orthorhombic perovskite-structured lanthanum scandate (010)/iridium(001) interface / r2SCAN+rVV10 (remark: this method failed a lab check: a work of adhesion's change between two substrates) / wetting angle 119 deg
Ir(111) on Cu2O(111) (cuprite structure) / r2SCAN+rVV10 (remark: this method failed a lab check: a work of adhesion's change between two substrates) / wetting angle 103 deg